Calculated properties

At the HISS level, vacant As site near the boundary between Al₂O₃ and In₀.₅Ga₀.₅As(110) (0.6 Å into the In0.5Ga0.5As from interface 1, the upper (110) face of In0.5Ga0.5As against Al2O3, at a site bonded to 1 Al + 2 Ga + 1 In) (remark: one site in one model; shallow levels aren't counted; includes a wider rearrangement of the stack) shows a preferred charge state in the p-type limit (Fermi level at the In₀.₅Ga₀.₅As VBM) of 1 e and a stable charge state for the Fermi level at the In₀.₅Ga₀.₅As conduction band minimum of -1 e.